Computed values

TaNb2W3C5 (tantalum niobium tungsten carbide) (Cm) (+1% biaxial strain parallel to (010)) was studied in DFT-PBE, where its D(E) averaged from about 0.4 eV below to about 0.4 eV above EF equals 0.400 states/eV per atom.
A 2D slab of Se1 Sn2 Te1 was studied in DFT (r2SCAN), where its lattice constant a equals 4.429 angstrom, its length of lattice vector b equals 8.822 angstrom, its average nearest-neighbor distance ⟨dNN⟩ equals 2.787 angstrom, its vertical distance between the top and bottom atoms equals 3.138 angstrom, its shortest Sn–neighbor distance in the first coordination shell equals 2.678 angstrom and its longest Sn bond length in the first coordination shell equals 3.223 angstrom.